PBEsol gives ZnCuAl4O8 [F-43m] (at 8 GPa) a mean atomic volume of 9.1 Å³ per atom.
r2SCAN predicts that triclinic NaSbTe2 [P1] (ordered P1 structure with 58% unlike-atom pairs) has a mean atomic volume of 32.7 Å³ per atom.